DFT results

Q: What does PBEsol give for WCu4 (I4/m)?
A: The density is 11.87 g/cm3, the nearest-neighbor distance averaged over all atoms is 2.494 Å, the lattice constant a is 5.639 Å, the lattice parameter c is 3.856 Å and the mean bond length between the Cu site and its 12 nearest neighbours is 2.590 Å.

Task: estimate the r2SCAN result for monoclinic RbKC2 (#9).
Answer: calculated band gap 3.9 eV